DFT results

We ran r²SCAN+rVV10 on the etch reaction HfF4(s) + Hhfac(g) → HfF3(hfac)(g) + HF(g) of HfF4 (bulk) [C2/c] and found that its overall reaction energy per atom removed is 2.59 eV. We ran ωB97M-V//r²SCAN+rVV10 on SiMe3(OMe) adsorbed on fluorinated α-Al2O3(0001), with 15.3 bridging F per nm² (molecularly adsorbed at 0.73 per nm²) (remark: not checked against measurements) and found that its adsorption energy (negative if bound) is -0.45 eV. We ran HSE06 + transition-state theory with a kT/h prefactor on V_O near the orthorhombic Hf0.5Zr0.5O2(100)/amorphous SiO2 interface (5.0 Å into the amorphous SiO2 from interface 1, total charge 0, reaction: Si-Si + H2O → Si-OH + H-Si) (remark: one path at one site in one model; may include a change elsewhere in the stack; the start differs between HSE06 and r2SCAN; not checked against measurements) and found that its log10 of the zero-point-corrected forward rate per second (at 125 °C) is -4.0 and its log10 of the zero-point-corrected forward rate per second (at 400 °C) is 3.2. When Al on In's site with added H near the interface of amorphous HfO2 on amorphous In3GaZn2O8 (3.3 Å into the amorphous In3GaZn2O8 from interface 1) is calculated with HISS (remark: one site in one model; shallow levels aren't counted; includes a wider rearrangement of the stack; its depth differs with its charge), the stable charge with the Fermi level at the VBM of amorphous In3GaZn2O8 is 3 e and the stable charge with the Fermi level at the CBM of amorphous In3GaZn2O8 is 1 e. We ran RPBE on half-Heusler NiMgSb (remark: not checked against measurements) and found that its Fermi surface area summed over both spins is 28.3 Å⁻², its mean Fermi velocity is 6.87 ×10⁵ m/s and its density of states at the Fermi level is 0.519 states/(eV atom). We ran r²SCAN on a Zn atom (bonded to 5 O; 3.32 Å from the defect) at interstitial H (charge -1; as H on metal; nearest metals Zn at 1.7 Å, Zn at 1.7 Å, Ga at 2.6 Å, Zn at 2.7 Å and Ga at 3.0 Å) in amorphous indium gallium zinc oxide with an atomic ratio of In:Ga:Zn = 1:3:6 (remark: such values missed their lab check; a learned potential made the glass; usually not the lowest form at this charge) and found that its quadrupole coupling C_Q of ⁶⁷Zn is -22.5 MHz and its field-gradient asymmetry η is 0.54. When cubic Laves phase CaAl2 is calculated with RPBE, the lattice constant a is 8.092 Å. Experiment gives it a = 8.04 Å (C15 (Cu2Mg type), diffraction). We ran HSE06 on a Si dangling bond with mixed back-bonding (two O, one Si) near SiO2-covered Si(001), model 2 (0.9 Å into the amorphous SiO2 from interface 1, total charge -1, reaction: Si-H + H in a bond of the channel → bare Si + H2) (remark: one path at one site in one model; the bonds that change differ from those named; an end point may not be fully relaxed; more than one step, with one saddle converged; the path dips below its end; this method missed its lab check) and found that its reverse barrier is 0.35 eV. We ran r²SCAN+rVV10 on perovskite-type SrTiO3 in which zirconium replaces 1 of the titanium atoms in 4 formula units ((001) layer strained to match SrVO3 in plane, space group P4, pseudocubic setting with a ≤ b) (remark: not checked against measurements; for one orientation of the dopants; the cell is polar, so this may be a frozen ferroelectric's response; omits the quantum motion that keeps real SrTiO3 non-polar; includes local shifts around the defects) and found that its ionic polarization from formal charges is 15.0 μC/cm². We ran optB86b-vdW on r²SCAN geometries on Co migration by the vacancy mechanism in TaSi2 [P6222] (on Si's site, paired with a vacancy of Si) (remark: not checked against measurements; activation energies built on it missed their lab check) and found that its migration barrier (along [001]) is 0.90 eV, its upper bound on the migration barrier (in all three dimensions) is 1.01 eV and its top of the highest hop in which the guest moves (above the lowest guest-vacancy pair) is 0.90 eV. We ran r²SCAN ΔSCF on HSE06 geometries on an N atom (bonded to 1 H at 1.00 Å, 1 Al at 1.91 Å and 2 Ga at 1.97 Å; bonded to the added H; 6.4 Å into the Al0.25Ga0.75N from the interface at the Ga face (0001) of GaN) at interstitial H (charge +1; 5.4 Å into the Al0.25Ga0.75N from the interface at the Ga face (0001) of GaN) in a stack of pseudomorphic Al0.25Ga0.75N/GaN(0001) (remark: atoms' shifts narrowly missed their lab check; one small model of the interface; the alloy is an ordered stand-in; includes this model's interface dipole) and found that its core-level N 1s binding-energy shift (relative to the mean line inside the GaN without the defect) is 1.27 eV. We ran HSE06-D3(BJ)//r²SCAN+rVV10 on the reaction Ru(acac)2(CO)2 → Ru(acac)2(CO)* + CO (Ru(acac)2(CO)2 = bis(acetylacetonato)dicarbonylruthenium) at a full inhibitor layer of (dimethylamino)trimethylsilane (bound by SiMe3(NMe2) + H* → SiC3H9* + C2H7N; 2.8 per nm²), less one molecule per cell, on a-SiO2 with a surface OH coverage of 4.1 per nm² (1.45 nm² periodic slab model) (remark: not checked against measurements; an unconfirmed saddle; crowded by its periodic images; one patch of a glass that a learned potential made; the slab has a lower form) and found that its activation barrier (from the adsorbed state) is 1.96 eV.